Calculated properties

Q: What does PBEsol give for CsBaCO3F (P-6m2) (remark: doubtful)?
A: The hole mass (harmonic mean over directions) is 4.654 m_e.

Task: estimate the GLLB-SC result for Mg2NBr (R3m).
Answer: hole mass (harmonic mean over directions) 0.890 m_e

Q: What does rev-vdW-DF2 give for K2AgIrH6 (P-3m1) (remark: doubtful)?
A: The hole mass (harmonic mean over directions) is 8.908 m_e.

Q: What does r2SCAN+SOC give for Cd4HgZnSe6 (P3m1)?
A: The hole mass (harmonic mean over directions) is 0.186 m_e.